First-principles data

Q: What does HSE06 give for the (001) face of monoclinic wolframite scandium orthoniobate (10.1 Å film)?
A: The ionization potential is 7.74 eV.

Task: estimate the PBEsol result for tantalum metal (Ta) (Im-3m).
Answer: near-Fermi-level density of states (DOS, window half-width ≈ 0.4 eV) 1.283 states/eV per atom

Task: estimate the PBEsol result for the (100) face of FeSbAs (Pmn2_1) (7.5 Å film) (remark: doubtful).
Answer: surface energy γ 1.38 J m⁻²

Task: estimate the r2SCAN result for a (001) thin film of lutetium monosulfide (LuS) (about 11 Å thick, with Y for the outermost Lu).
Answer: near-Fermi-level density of states (DOS, window half-width ≈ 0.2 eV) 0.392 states/eV per atom